First-principles data

According to r2SCAN, Y2Sc3Si4 in Pnma has an average Y Bader charge of 1.58 e, an average Sc Bader charge of 1.47 e and an average Si Bader charge of -1.89 e. At the r2SCAN level, Al$_{2}$GaP$_{3}$ in Cc, #9 shows an elastic stiffness constant C$_{44}$ of 47.4 GPa, an elastic stiffness constant C$_{55}$ of 47.4 GPa, an elastic stiffness constant C$_{66}$ of 57.8 GPa, an elastic stiffness constant C$_{15}$ of 15.0 GPa, an elastic stiffness constant C$_{25}$ of -14.9 GPa and an elastic stiffness constant C$_{35}$ of -0.1 GPa. At the r²SCAN+rVV10 level, α-Ge$_{2}$Hg$_{3}$K$_{2}$S$_{8}$ shows an elastic stiffness constant C$_{44}$ of 13.5 GPa, an elastic stiffness constant C$_{55}$ of 13.2 GPa and an elastic stiffness constant C$_{66}$ of 12.6 GPa. According to r2SCAN, Fe$_{2}$Mg in P6$_{3}$/mmc, #194 has a modulus of rigidity of 55.9 GPa, a tensile modulus of 141 GPa, a Poisson coefficient of 0.26, a mass density of 5.20 g/cm³, a hydrostatic bulk modulus of 96.3 GPa and a universal anisotropy index (5G_V/G$_{R}$ + K$_{V}$/K$_{R}$ − 6) of 0.02.